Simulation summary

formula & symmetry & system & functional & remark & result \\
\hline
infinite-layer CuSrO₂ & P4/mmm, No. 123 & Sc_Sr defect, 1 in 8 & PBEsol+DMFT & - & largest long-lived d-shell local moment in the paramagnetic state 0.104 μ_B; largest instantaneous d-shell moment m_inst 0.689 μ_B \\
orthorhombic CuGeO₃ & - & Mg_Cu defect, 12.5% Mg & PBEsol+DMFT & not the ground state & largest long-lived d-shell local moment in the paramagnetic state 0.880 μ_B; largest instantaneous d-shell moment m_inst 0.948 μ_B \\
AlInNi₆ & P4/mmm, No. 123 & - & PBEsol+DMFT & - & largest long-lived d-shell local moment in the paramagnetic state 0.193 μ_B; largest instantaneous d-shell moment m_inst 1.014 μ_B; quasiparticle mass enhancement 1/Z 1.728 \\
Fe₄TaSc & F4̄3m, No. 216 & Fe_Sc⁰ defect, 24-atom cell & PBEsol+DMFT & - & largest long-lived d-shell local moment in the paramagnetic state 2.286 μ_B; largest instantaneous d-shell moment m_inst 2.619 μ_B \\
Fe5Ge3 & P63/mcm & - & PBEsol+DMFT & - & largest long-lived d-shell local moment in the paramagnetic state 1.796 μ_B; largest instantaneous d-shell moment m_inst 2.344 μ_B \\
Rh₆Ti₂B & Fm3̄m, No. 225 & V_Ti⁰ defect, 36-atom cell & PBEsol+DMFT & - & largest long-lived d-shell local moment in the paramagnetic state 0.087 μ_B; largest instantaneous d-shell moment m_inst 1.554 μ_B \\
AuMn₂C & P6₃/mmc, No. 194 & V_Au⁰ defect, 32-atom cell & PBEsol+DMFT & - & largest long-lived d-shell local moment in the paramagnetic state 2.726 μ_B; largest instantaneous d-shell moment m_inst 3.097 μ_B \\
VPbBaO₄ & Cmcm, No. 63 & - & PBEsol+DMFT & - & largest long-lived d-shell local moment in the paramagnetic state 0.729 μ_B; largest instantaneous d-shell moment m_inst 1.587 μ_B; quasiparticle mass enhancement 1/Z 2.084 \\
Co2AgAl4 & R-3m & (11-20) surface, 5.6 Å film & PBEsol+DMFT & - & largest long-lived d-shell local moment in the paramagnetic state 0.710 μ_B; largest instantaneous d-shell moment m_inst 1.476 μ_B; quasiparticle mass enhancement 1/Z 1.887 \\
Mn2FePdNi8 & Amm2 & neutral Fe-on-Ni antisite (site 5 of 5), 24-atom cell & PBEsol+DMFT & - & largest long-lived d-shell local moment in the paramagnetic state 3.632 μ_B; largest instantaneous d-shell moment m_inst 3.771 μ_B \\
MnPd4 & I4/m & (001) surface, 5.9 Å film & PBEsol+DMFT & not the ground state & largest long-lived d-shell local moment in the paramagnetic state 4.249 μ_B; largest instantaneous d-shell moment m_inst 4.309 μ_B \\
Co₃Fe₁₃ & P4/mmm, No. 123 & Fe_Co⁰ defect (site 3 of 3), 32-atom cell & PBEsol+DMFT & - & largest long-lived d-shell local moment in the paramagnetic state 2.104 μ_B; largest instantaneous d-shell moment m_inst 2.509 μ_B \\